First-principles data

When a B dopant on a C site (BC) in LiC [Immm, no. 71] (1-in-16 doping, with -1.5% equibiaxial strain parallel to (100)) is calculated with revTPSS, the net spin moment of the cell is 1 μB and the largest spin moment on one atom is 0.352 μB.
We ran r²SCAN on a neutral Te-on-Hg antisite defect (TeHg) in ordered HgS0.5Te0.5 [P-4m2, no. 115] (32-atom supercell at -0.5% (001) epitaxial strain) and found that its net spin moment of the cell is 1.926 μB and its largest spin moment on one atom is 0.485 μB.
When a neutral vacancy on the O sublattice (VO) in ordered BaZr0.5Ti0.5O3 [Fm-3m, no. 225] (supercell of 40 atoms) is calculated with GGA-PBEsol (remark: doubtful: the moment doesn't fit the electron count, so bands are partly filled on this k-mesh), the net spin moment of the cell is 1.265 μB and the largest spin moment on one atom is 0.143 μB.
We ran PBE+D3(BJ) on a neutral vacancy on the Rb sublattice (VRb) in cubic rubidium magnesium fluoride (supercell of 40 atoms) (remark: doubtful) and found that its net spin moment of the cell is 0.001 μB and its largest spin moment on one atom is 0.000 μB.
When a Nb dopant on a Zr site (NbZr) in ordered Ba0.5Sr0.5ZrO3 [I-42m, no. 121] (substituted fraction x = 1/8) is calculated with r²SCAN (remark: doubtful: the moment doesn't fit the electron count, so bands are partly filled on this k-mesh), the net spin moment of the cell is 0.633 μB and the largest spin moment on one atom is 0.218 μB.
When an As dopant on a S site (AsS) (next to 3 In) in ordered In0.25Ga0.75Se0.5S0.5 [P3m1, no. 156] (substituted fraction x = 1/8) is calculated with PBE+D3(BJ) (remark: doubtful), the net spin moment of the cell is 0.222 μB and the largest spin moment on one atom is 0.064 μB.
When a Ga dopant on a Si site (GaSi) (site 1 of 2) in LuSi2NbO8 [I-4m2, no. 119] (substituted fraction x = 1/6) is calculated with GGA-PBE (remark: doubtful), the net spin moment of the cell is 0.816 μB and the largest spin moment on one atom is 0.131 μB.
We ran GGA-PBEsol on a Bi dopant on a Si site (BiSi) (site 2 of 5) in ordered Ge0.5Si2.5N4 [Pm, no. 6] (substituted fraction x = 1/10) (remark: doubtful) and found that its net spin moment of the cell is 0.499 μB and its largest spin moment on one atom is 0.092 μB.
We ran optB86b-vdW on a Bi dopant on a Ti site (BiTi) in ordered Zr0.5Ti0.5S2 [Pmmn, no. 59] (substituted fraction x = 1/4) (remark: doubtful) and found that its net spin moment of the cell is 0.004 μB and its largest spin moment on one atom is 0.001 μB.
When a Bi dopant on a Mo site (BiMo) (next to 6 Se) in ordered W0.5Mo0.5Se1.75Te0.25 [P3m1, no. 156] (substituted fraction x = 1/6) is calculated with PBE+D3(BJ) (remark: doubtful), the net spin moment of the cell is 0.375 μB and the largest spin moment on one atom is 0.148 μB.
When a neutral Si vacancy (site 2 of 2) in SnGeSi2O8 [Pmmm] (36-atom cell) is calculated with GGA-PBEsol (remark: doubtful: the moment doesn't fit the electron count, so bands are partly filled on this k-mesh), the net spin moment of the cell is 3.376 μB and the largest spin moment on one atom is 0.495 μB.
When an Al dopant on a Hg site (AlHg) in PrHg2Cd [Fm-3m, no. 225] (dopant: Al, 12.5%) is calculated with GGA-PBEsol (remark: not the ground state), the net spin moment of the cell is 9.173 μB and the largest spin moment on one atom is 2.037 μB.
When a neutral vacancy on the Br sublattice (VBr) in rock salt rubidium bromide (supercell of 32 atoms) is calculated with GGA-PBE (remark: doubtful: the moment doesn't fit the electron count, so bands are partly filled on this k-mesh), the net spin moment of the cell is 0.750 μB and the largest spin moment on one atom is 0.098 μB.
When a neutral vacancy on the Bi sublattice (VBi) (next to 6 Ba and 3 Na) in NaBaBi [P31m, no. 157] (supercell of 27 atoms) is calculated with GGA-PBEsol (remark: doubtful: the moment doesn't fit the electron count, so bands are partly filled on this k-mesh), the net spin moment of the cell is 0.747 μB and the largest spin moment on one atom is 0.017 μB.
When an In dopant on a Si site (InSi) (site 8 of 12) in ordered Ge0.25Si0.75 [P3m1, no. 156] (substituted fraction x = 1/48) is calculated with DFT-LDA (remark: doubtful: the moment doesn't fit the electron count, so bands are partly filled on this k-mesh), the net spin moment of the cell is 0.505 μB and the largest spin moment on one atom is 0.031 μB.
We ran PBE0 on a Ge dopant on a Sb site (GeSb) in ordered Al0.25Ga0.75Sb [P-43m, no. 215] (dopant: Ge, 25%) (remark: doubtful) and found that its net spin moment of the cell is 0.250 μB and its largest spin moment on one atom is 0.068 μB.
When Sn substituting for Sc in ScBiO3 [R3c] (1 in 6) is calculated with GGA-PBE, the net spin moment of the cell is 1 μB and the largest spin moment on one atom is 0.273 μB.
We ran GGA-PBE on a C dopant on a N site (CN) (site 2 of 6) in GaAl5N6 [Cm, no. 8] (substituted fraction x = 1/18) and found that its net spin moment of the cell is 0.998 μB and its largest spin moment on one atom is 0.283 μB.
We ran vdW-DF on a P dopant on a Te site (PTe) in MoSeTe [P63mc, no. 186] (substituted fraction x = 1/8) (remark: doubtful: the moment doesn't fit the electron count, so bands are partly filled on this k-mesh) and found that its net spin moment of the cell is 0.676 μB and its largest spin moment on one atom is 0.147 μB.
We ran HSEsol on a Sb dopant on a Mo site (SbMo) in ordered W0.5Mo0.5SeTe [P-6m2, no. 187] (substituted fraction x = 1/4) (remark: doubtful) and found that its net spin moment of the cell is 0.500 μB and its largest spin moment on one atom is 0.149 μB.
When a neutral S-on-In antisite defect (SIn) (next to 1 In and 3 S) in ordered InSe0.5S0.5 [P-6m2, no. 187] (32-atom supercell at +0.8% (0001) epitaxial strain) is calculated with DFT-LDA (remark: doubtful), the net spin moment of the cell is 0.000 μB and the largest spin moment on one atom is 0.000 μB.
When a Bi dopant on a Hf site (BiHf) in yttrium hafnate pyrochlore (substituted fraction x = 1/8) is calculated with r²SCAN+rVV10, the net spin moment of the cell is 1 μB and the largest spin moment on one atom is 0.164 μB.
We ran GGA-PBEsol on Au substituting for Zn in wurtzite ZnS [P63mc] (5.56% Au) (remark: doubtful: the moment doesn't fit the electron count, so bands are partly filled on this k-mesh) and found that its net spin moment of the cell is 0.806 μB and its largest spin moment on one atom is 0.184 μB.
When a neutral Li interstitial (Li_i) in lithium hexafluorophosphate [R-3, no. 148] ((0001) biaxial strain ε = +3% (indexed on the ordered crystal's axes), 32 atoms per cell) is calculated with GGA-PBE, the net spin moment of the cell is 1 μB and the largest spin moment on one atom is 0.361 μB.
We ran SCAN on an As dopant on a S site (AsS) in ordered GaSe0.5S0.5 [P63mc, no. 186] (1-in-8 doping, with -1.5% equibiaxial strain parallel to (0001)) (remark: doubtful: the moment doesn't fit the electron count, so bands are partly filled on this k-mesh) and found that its net spin moment of the cell is 0.562 μB and its largest spin moment on one atom is 0.060 μB.
When an As dopant on a S site (AsS) (site 2 of 3) in ordered SnS1.5Se0.5 [P3m1, no. 156] (1-in-12 doping, with +1% equibiaxial strain parallel to (0001)) is calculated with PBEsol+D3(BJ) (remark: doubtful), the net spin moment of the cell is 0.071 μB and the largest spin moment on one atom is 0.019 μB.
When a Si dopant on a Sb site (SiSb) (site 2 of 2) in a sheet of BiSb3O4Br4 (substituted fraction x = 1/6) is calculated with DFT-LDA (remark: doubtful), the net spin moment of the cell is 0.115 μB and the largest spin moment on one atom is 0.018 μB.
We ran HSE on a neutral vacancy on the Al sublattice (VAl) (site 3 of 3) in TiAl3O6 [R3, no. 146] (supercell of 40 atoms) and found that its net spin moment of the cell is 1 μB and its largest spin moment on one atom is 0.406 μB.
When a neutral vacancy on the Ga sublattice (VGa) in gallium arsenide [P3m1, no. 156] (supercell of 36 atoms) is calculated with HSE, the net spin moment of the cell is 1 μB and the largest spin moment on one atom is 0.125 μB.
We ran PBE+D3(BJ) on a Sn dopant on an Al site (SnAl) (site 5 of 8) in ordered AlSe0.625S0.375 [P3m1, no. 156] (substituted fraction x = 1/24) (remark: doubtful) and found that its net spin moment of the cell is 0.375 μB and its largest spin moment on one atom is 0.016 μB.
When a neutral Au-on-Ge antisite defect (AuGe) (site 2 of 2) in K3AuGe4 [Pmmn, no. 59] (supercell of 32 atoms) is calculated with r²SCAN+rVV10, the net spin moment of the cell is 1 μB and the largest spin moment on one atom is 0.111 μB.
We ran optB88-vdW on a Nb dopant on a Ti site (NbTi) (site 3 of 3) in ordered Zr0.25Ti0.75O2 [Pm, no. 6] (substituted fraction x = 1/6) (remark: doubtful: the moment doesn't fit the electron count, so bands are partly filled on this k-mesh) and found that its net spin moment of the cell is 0.551 μB and its largest spin moment on one atom is 0.153 μB.